Calculated properties

- orthorhombic Mo3 Ti1 [Cmmm], neutral vacancy on the titanium sublattice (VTi), 36-atom cell: GGA-PBEsol average DOS within approximately ±0.4 eV of the Fermi level 0.850 states/eV per atom
- tetragonal As4 Be1 Mg1 Si2 [I-4], tin atom occupying a silicon lattice site (SnSi) (site 2 of 2), 1 in 16: HSE (remark: doubtful: it includes the strain energy of another functional's geometry) substitution energy E_sub 0.02 eV